Simulation summary

## Ag4AuSb (Pm, #6)
DFT-r2SCAN results
DOS(E_F): 0.26 per eV per atom

## In2Cr2F7 (Cmmm, #65)
r2SCAN+U results
DOS(E_F): 0.15 per eV per atom

## Ce8TaS17 (C2/m, #12)
DFT-r2SCAN results
DOS(E_F): 0.91 per eV per atom

## Y2AuZn (P4/mmm, #123)
DFT-r2SCAN results
DOS(E_F): 0.58 per eV per atom

## ScHf2Pd3 (Imma, #74)
DFT-r2SCAN results
DOS(E_F): 0.80 per eV per atom

## Ca13Al14 (C2/m)
DFT-r2SCAN results
DOS(E_F): 0.50 per eV per atom

## Zr3Au4Zn2 (C2/m)
DFT-r2SCAN results
DOS(E_F): 0.33 per eV per atom

## Sr2Au3In2 (Cmcm, #63)
DFT-r2SCAN results
DOS(E_F): 0.41 per eV per atom

## Au2Al2Bi (I4/mmm, #139)
DFT-r2SCAN results
DOS(E_F): 0.32 per eV per atom

## MgZnIn2 (R-3m)
DFT-r2SCAN results
DOS(E_F): 0.31 per eV per atom

## Sr3Mg3Al8 (Immm, #71)
DFT-r2SCAN results
DOS(E_F): 0.28 per eV per atom

## Y4CuAg2Al (R-3m, #166)
DFT-r2SCAN results
DOS(E_F): 0.68 per eV per atom

## V4SbSe8 (I-4m2)
DFT-r2SCAN results
DOS(E_F): 0.27 per eV per atom

## Na2CeInSe4 (P2/m, #10)
r2SCAN+rVV10 results
DOS(E_F): 0.32 per eV per atom

## Sc5HfIr6 (Immm, #71)
DFT-r2SCAN results
DOS(E_F): 0.51 per eV per atom

## Hf3MnRu4 (P4/mmm)
DFT-r2SCAN results
DOS(E_F): 0.44 per eV per atom

## Hf3GeCN (P-3m1, #164)
DFT-r2SCAN results
DOS(E_F): 0.27 per eV per atom

## Ba2Pd3In5 (Ibam, #72)
DFT-r2SCAN results
DOS(E_F): 0.56 per eV per atom

## Y2NiCu2 (C2/m, #12)
DFT-r2SCAN results
DOS(E_F): 0.58 per eV per atom

## Ni2In9 (P2/m, #10)
DFT-r2SCAN results
DOS(E_F): 0.40 per eV per atom

## Ni2PtSi4 (R-3m)
DFT-r2SCAN results
DOS(E_F): 0.25 per eV per atom

## MgPt3Ga2 (P6/mmm)
DFT-r2SCAN results
DOS(E_F): 0.23 per eV per atom

## Nb12Al3Sb (Pmmm, #47)
DFT-r2SCAN results
DOS(E_F): 1.29 per eV per atom

## La2YIn (I4/mmm, #139)
DFT-r2SCAN results
DOS(E_F): 1.12 per eV per atom

## FeAgAl2 (P4/mmm, #123)
DFT-r2SCAN results
DOS(E_F): 0.30 per eV per atom

## ZrPdPtAu (I-4m2)
DFT-r2SCAN results
DOS(E_F): 0.32 per eV per atom

## La3Pd4Ag2 (C2/m, #12)
DFT-r2SCAN results
DOS(E_F): 0.51 per eV per atom

## GaCr3N2 (Cmcm)
DFT-r2SCAN results
DOS(E_F): 0.33 per eV per atom

## BaPdZnSn2 (I-4m2)
DFT-r2SCAN results
DOS(E_F): 0.37 per eV per atom

## Hf2Zn3 (Cmcm)
DFT-r2SCAN results
DOS(E_F): 0.63 per eV per atom

## Ce3Ir2B2N3 (I4/mmm)
DFT-r2SCAN results
DOS(E_F): 0.54 per eV per atom

## Cu(O2)F (C2221)
r2SCAN+rVV10 results
DOS(E_F): 0.12 per eV per atom